When Ti₅Cu in P6̄2m is calculated with DFT-r2SCAN, the average Bader volume of Ti is 15.6 Å3 and the average Bader volume of Cu is 19.6 Å3.

We ran DFT-r2SCAN on BaRhGa₃ in Imma and found that its average Bader volume of Ba is 27.2 Å3, its average Bader volume of Rh is 22.9 Å3 and its average Bader volume of Ga is 20.1 Å3.

When ZnIrF₆ in P3̄1c is calculated with DFT-r2SCAN, the average Bader volume of Zn is 8.5 Å3, the average Bader volume of Ir is 12.0 Å3 and the average Bader volume of F is 12.9 Å3.

We ran DFT-r2SCAN on Zr₆TiPd in I4/mmm and found that its average Bader volume of Zr is 21.3 Å3, its average Bader volume of Ti is 16.5 Å3 and its average Bader volume of Pd is 26.7 Å3.

When ScCuGa₂ in Cmcm is calculated with DFT-r2SCAN, the average Bader volume of Sc is 12.0 Å3, the average Bader volume of Cu is 16.6 Å3 and the average Bader volume of Ga is 18.5 Å3.

We ran DFT-r2SCAN on Mg₃Cu₂Al in Fd3̄m and found that its average Bader volume of Mg is 8.0 Å3, its average Bader volume of Cu is 31.1 Å3 and its average Bader volume of Al is 13.0 Å3.

When TaNb₂Te₆ in C2/m is calculated with r2SCAN+rVV10, the average Bader volume of Ta is 16.4 Å3, the average Bader volume of Nb is 15.3 Å3 and the average Bader volume of Te is 32.1 Å3.

When Tl₂CdSnSe₄ in I4̄2m is calculated with r2SCAN+rVV10, the average Bader volume of Tl is 27.9 Å3, the average Bader volume of Cd is 20.3 Å3, the average Bader volume of Sn is 19.7 Å3 and the average Bader volume of Se is 31.8 Å3.

We ran DFT-r2SCAN on ScRuPtIn in F4̄3m and found that its average Bader volume of Sc is 9.7 Å3, its average Bader volume of Ru is 19.4 Å3, its average Bader volume of Pt is 22.4 Å3 and its average Bader volume of In is 15.2 Å3.

We ran DFT-r2SCAN on MoPt₅ in Cmmm and found that its average Bader volume of Mo is 12.0 Å3 and its average Bader volume of Pt is 15.9 Å3.

We ran DFT-r2SCAN on Y₂Pd₅Ag in Pbam and found that its average Bader volume of Y is 13.4 Å3, its average Bader volume of Pd is 19.0 Å3 and its average Bader volume of Ag is 18.1 Å3.

When Au₈In₂Bi in P1̄ is calculated with DFT-r2SCAN, the average Bader volume of Au is 20.8 Å3, the average Bader volume of In is 17.6 Å3 and the average Bader volume of Bi is 23.5 Å3.

We ran DFT-r2SCAN on CsMgAcF₆ in Imma and found that its average Bader volume of Cs is 35.8 Å3, its average Bader volume of Mg is 4.5 Å3, its average Bader volume of Ac is 21.9 Å3 and its average Bader volume of F is 16.3 Å3.

We ran r2SCAN+rVV10 on C₇H₈FNO₂S in P2₁/c and found that its average Bader volume of C is 10.5 Å3, its average Bader volume of H is 5.9 Å3, its average Bader volume of O is 18.8 Å3, its average Bader volume of N is 14.2 Å3, its average Bader volume of S is 5.7 Å3 and its average Bader volume of F is 15.6 Å3.

We ran DFT-r2SCAN on La2AgAu3In4 in P-4m2 and found that its average Bader volume of La is 24.6 Å3, its average Bader volume of Ag is 22.5 Å3, its average Bader volume of Au is 27.9 Å3 and its average Bader volume of In is 21.6 Å3.

When Na2Co(AsO4)(CO3) in P21/m is calculated with r2SCAN+U, the average Bader volume of Na is 8.4 Å3, the average Bader volume of Co is 7.7 Å3, the average Bader volume of C is 3.4 Å3, the average Bader volume of As is 7.7 Å3 and the average Bader volume of O is 15.6 Å3.

We ran DFT-r2SCAN on Y8Zn in I4/mmm and found that its average Bader volume of Y is 29.2 Å3 and its average Bader volume of Zn is 38.2 Å3.

We ran DFT-r2SCAN on LaMgCoAl₂ in P4/mmm and found that its average Bader volume of La is 26.0 Å3, its average Bader volume of Mg is 7.4 Å3, its average Bader volume of Co is 36.3 Å3 and its average Bader volume of Al is 15.3 Å3.

When Cs₃K₃HgCl₈ in R3̄m is calculated with r2SCAN+rVV10, the average Bader volume of Cs is 38.1 Å3, the average Bader volume of K is 21.6 Å3, the average Bader volume of Hg is 20.4 Å3 and the average Bader volume of Cl is 35.8 Å3.

When Ti₂NbAl₅ in I4/mmm is calculated with DFT-r2SCAN, the average Bader volume of Ti is 12.7 Å3, the average Bader volume of Nb is 20.8 Å3 and the average Bader volume of Al is 16.2 Å3.

When La₃Ag₉Zn₂ in Immm is calculated with DFT-r2SCAN, the average Bader volume of La is 23.4 Å3, the average Bader volume of Ag is 22.1 Å3 and the average Bader volume of Zn is 17.1 Å3.

We ran DFT-r2SCAN on HfZr₄Ag in P4/mmm and found that its average Bader volume of Hf is 25.1 Å3, its average Bader volume of Zr is 20.8 Å3 and its average Bader volume of Ag is 23.9 Å3.

We ran DFT-r2SCAN on Li₃TiPt₄ in I4/mmm and found that its average Bader volume of Li is 2.8 Å3, its average Bader volume of Ti is 8.6 Å3 and its average Bader volume of Pt is 22.4 Å3.

When RbPb₂IO₆ in P2₁/c is calculated with DFT-r2SCAN, the average Bader volume of Rb is 24.3 Å3, the average Bader volume of Pb is 23.3 Å3, the average Bader volume of I is 8.6 Å3 and the average Bader volume of O is 14.7 Å3.